Computed values

At the GGA-PBEsol level, Rh4IrAl5 in P4/mmm shows an atomic volume of 13 Å3/atom.